First-principles data

When Y$_4$Ti$_4$Pb$_3$Ge (space group I4mm, tetragonal) is calculated with GGA-PBEsol, the calculated band-gap energy is 0.00 eV.